According to PET-OMAD-S (machine-learned potential), Ca₂SeO in P4/mmm (remark: doubtful: the cell and its end members may not have kept one structure) has a mixing energy relative to CaO and CaSe in the Fm3̄m structure of 412.2 meV/atom.